Fe4Ge (I4/m)
functional: r2SCAN meta-GGA
width of the hyperbolic frequency range: 0.00 eV
absorptive part ε2 of the interband dielectric function averaged from 800 to 2500 nm: 32

Rb2ClF6 (I4/mmm)
functional: r2SCAN + SOC
magnetocrystalline anisotropy constant: 0.015 MJ/m³
magnetocrystalline anisotropy (MCA): 0.0050 meV per magnetic atom

Cs2CdZnF6 (Fm-3m)
functional: r2SCAN + SOC
SOC-induced valence-band spin splitting: 0.00 meV
linear spin-splitting coefficient for holes: 0.00 eV Å
spin splitting of the conduction band: 0.00 meV
spin-splitting coefficient αCB: 0.00 eV Å

Mg6Rh5Ga (Immm)
functional: r2SCAN meta-GGA
D(EF): 0.26 per eV per atom

Pt2ZnGa3 (Pmc21)
functional: r2SCAN meta-GGA
interband contribution to ε2 at 0.5 eV: 37
interband contribution to ε2 at 0.75 eV: 29
interband contribution to ε2 at 1 eV: 33
interband contribution to ε2 at 1.25 eV: 23
interband contribution to ε2 at 1.5 eV: 22
interband contribution to ε2 at 2 eV: 20

PdAu4In2 (Cmmm)
functional: r2SCAN meta-GGA
Pd 4d electron count per atom (filled states): 9.4
barycentre of the filled part of the Pd 4d band referenced to the Fermi energy: -2.79 eV
Au 5d electron count per atom (filled states): 9.7
barycentre of the filled part of the Au 5d band referenced to the Fermi energy: -4.78 eV
In 5s electron count per atom (filled states): 1.3
barycentre of the filled part of the In 5s band referenced to the Fermi energy: -5.81 eV

Y2NiGe (P21/m)
functional: r2SCAN meta-GGA
Y 4d projected DOS at the Fermi level (states/eV per Y atom): 0.26
Ni 3d projected DOS at the Fermi level (states/eV per Ni atom): 0.17
Ge 4s projected DOS at the Fermi level (states/eV per Ge atom): 0.007
Ge 4p projected DOS at the Fermi level (states/eV per Ge atom): 0.21

Sr2RuIrO6 (R-3)
functional: r2SCAN meta-GGA
average net Bader charge per Sr atom: 1.63 e
average net Bader charge per Ru atom: 1.94 e
average net Bader charge per Ir atom: 1.66 e
average net Bader charge per O atom: -1.14 e